Calculations on Pt2MnSc [No. 123] (-2.4% isotropic strain within the (001) plane) with PBEsol+DMFT yield a highest long-lived on-site d-electron moment in the paramagnetic (PM) phase of 3.581 Bohr magnetons and a largest instantaneous d-shell magnetic moment of 3.724 Bohr magnetons.